Calculated properties

Q: What does RPBE on rescaled rev-vdW-DF2 geometries give for inward hopping of N at the Mo (111) facet (weakest-bound atom of a 5.8 atoms/nm² N adlayer (3 per supercell), from its preferred adsorption site to its preferred subsurface site in the top 2.15 Å, others still adsorbed) (remark: not checked against measurements)?
A: The overall barrier height excluding zero-point energy is 2.57 eV.

Task: estimate the DFT-r2SCAN result for an O atom (bonded to 3 Ga at 1.86 to 1.96 Å) (the 3rd highest in coupling of 3 such) in amorphous Ga-Zn oxide (Ga:Zn = 5:1) (defect-free, quenched sample 8) (remark: such values missed their lab check; a learned potential made the glass).
Answer: NQCC C_Q for ¹⁷O 3.55 MHz and EFG tensor asymmetry 0.62

Task: estimate the HSE06-D3(BJ)//r2SCAN+rVV10 with a CCSD(T) cluster correction result for the etch step (*O)3SiF + HF(g) → (*O)2SiF2 + *OH (HF breaking the Si-O back bond; biaxially strained by +4%) on α-cristobalite SiO2(101) with 4.9 single silanols per nm² (1.76 nm² cell) (remark: r2SCAN+rVV10 missed its lab check on barriers; a higher saddle may lie on the way).
Answer: energy barrier from the adsorbed reactants to the transition state 1.81 eV, transition-state energy minus the sum of the isolated reactant energies 1.08 eV and reverse barrier height 1.31 eV

Q: What does DFT-r2SCAN give for the (111) surface of AlP [F-43m] (19.0 Å slab, with a stepped cut in a cell of 7.74 × 7.74 Å at 60°, on one of the slab's two faces, for the Al atom 1.76 Å below the outermost atom) (remark: may depend on the slab's thickness)?
A: The partial charge from Bader analysis is 2.10 e and the minimum Al-P distance is 2.325 angstrom.